First-principles data

With r2SCAN, we obtain for Na12Mg8GeTe12 (Im-3) a D_calc of 3.53 g/cm^3, an E_hull (compound itself excluded from the hull) of 70 meV per atom and a cohesive energy of 2.72 eV/atom.